Formula & System & Functional & Remark & C 1s E$_B$(defective) − E$_B$(pristine) in the initial-state picture for an atom 4.5 Å from the defect centre [eV] & C 1s E$_B$(defective) − E$_B$(pristine) in the initial-state picture for an atom 4.6 Å from the defect centre [eV] \\
\hline
4H-CSi & Si-B pair (Si$_\text{C}$–B$_\text{C}$), 4H, q = +1, C site (4 × Si at 1.89 Å) & DFT-r2SCAN & such values missed their lab check & 0.61 & 0.66 \\